Simulation summary

[r2SCAN] near-interface Si vacancy in SiO2/Si0.75Ge0.25(001) with the Si0.75Ge0.25 strained to match Si, 2.0 Å into the Si0.75Ge0.25 from interface 2, site bonded to 4 Si (remark: one site in one model; the defect moves or rebonds away from this site; includes a wider rearrangement of the stack; not converged with the cell's size; the same calculation in HSE06 missed its lab check): effective correlation energy U (charge -1) = -0.01 eV
[RPBE//rev-vdW-DF2] CH3CH2CH2CH2 adsorbed on Co/Si-terminated CoSi(100) (remark: the same calculation in rev-vdW-DF2 missed its lab check): formation energy (against CH4(g) and H2(g)) = 3.12 eV
[RPBE//rev-vdW-DF2] the reaction cyclo[CCCCHCHCH]* → CCHCHCHCC* on Ru(10-15) (remark: not checked against measurements): reaction energy (each species adsorbed separately) = -0.90 eV
[r2SCAN] amorphous Ga2O3, Ga atom (bonded to 4 O; 3.80 Å from the defect) at interstitial H (charge -1; as H on metal; nearest metals Ga at 1.7 Å, Ga at 1.8 Å, Ga at 2.6 Å, Ga at 3.2 Å and Ga at 3.4 Å) (remark: not checked against measurements; a learned potential made the glass; usually not the lowest form at this charge; without the cell's charged background, about 0.2 eV higher per unit of positive charge; with the core hole its sign may differ): initial-state Ga 1s binding-energy shift (relative to its element's mean in the defect-free film) = 0.04 eV, initial-state Ga 1s binding-energy shift (relative to the same atom without the defect) = -0.24 eV
[PBEsol + Landauer transport] Σ5 (001) twist grain boundary in fcc Ir (remark: the same calculation in r2SCAN missed its lab check): specific resistance = 0.599 fΩ m², mean electron reflection probability = 55.0 %, Landauer conductance per area = 0.9178 ×10¹⁵ S/m²
[r2SCAN+rVV10//rev-vdW-DF2] cyclo[CH(Si)CHCHCHCH]* on Si-terminated RhSi(011) (MnP structure, b < a < c) (remark: the same calculation in rev-vdW-DF2 missed its lab check): formation energy (against SiH4(g), CH4(g) and H2(g)) = 5.20 eV
[scalar-relativistic r2SCAN] Sn–Au pair (neutral atoms, isolated), lowest-lying state found, unrestricted orbitals: expectation value of S² (0.4 Å apart) = 0.76, expectation value of S² (0.45 Å apart) = 0.75, expectation value of S² (0.5 Å apart) = 0.75, expectation value of S² (0.6 Å apart) = 1.76, expectation value of S² (0.7 Å apart) = 0.76, expectation value of S² (0.8 Å apart) = 0.75
[ωB97M-V//ωB97X-D3(BJ)] post-reaction complex of the abstraction TaCl5 + SiCl3 → TaCl4 + SiCl4 in the gas phase, spin-1/2 state (remark: not checked against measurements; strong spin-orbit coupling is left out): enthalpy at 298 K relative to the separated reactants = -111.8 kJ/mol